PET-OMAD-S (machine-learned potential) run on Cs2SnI6 [Fm-3m], -1% uniaxial strain along [001] (remark: without LO-TO splitting) finished: highest Γ-point phonon frequency = 161 1/cm
revPBE run on LiAuB2C2 [No. 164] finished: density of states within about 0.2 eV of the Fermi energy = 0.269 states/eV per atom
GGA-PBEsol run on cubic Rb2AgSbCl6, -1.2% biaxial strain in the (111) plane finished: hole conductivity effective mass (directional harmonic mean) = 0.343 m0, strain energy = 1.042 meV/atom, average in-plane stress (tensile positive) = -0.398 GPa
LDA run on L12 FeCu3 (remark: not the ground state) finished: magnetic moment per atom = 0.6 μB per atom
PET-OMat-S (machine-learned potential) run on Mn2CoPdNi12 [No. 139] finished: elastic stiffness c44 = 122.7 GPa
PBE0@PBE run on α-LiGaO2 [R-3m] finished: calculated bandgap = 6.5 eV; vs experiment: LiGaO2 (orthorhombic, Pna21): band gap = 5.6 eV
HSE06@PBE run on wurtzite Si0.5Ge0.5, at 2 GPa finished: calculated bandgap = 0.9 eV; vs experiment: Si0.5Ge0.5 (alloy, amorphous): optical gap = 1.43 eV (film, hydrogenated a-Si,Ge:H, about 50 at.% Ge, magnetron sputtered, Tauc plot)
GGA-PBEsol run on VIn3O6 [No. 146] finished: density of states within about 0.2 eV of the Fermi energy = 0.514 states/eV per atom, spin polarization around the Fermi energy = 96.05 %
GGA-PBEsol run on PtNi2Al3 [No. 42], +2.4% uniaxial strain along [100] finished: calculated bandgap = 0.0 eV
WC run on Pd8Ge3Si [Pmm2] finished: density of states within about 0.4 eV of the Fermi energy = 0.467 states/eV per atom
r²SCAN run on HfSnO4 [Pmn21], at 20 GPa finished: average volume per atom = 11 Å^3/atom
PET-OMAD-S (machine-learned potential) run on YScAlN3 [No. 44], +2.4% uniaxial strain along [001] finished: strain energy = 7.233 meV/atom, uniaxial stress (+ tensile, − compressive) = 8.178 GPa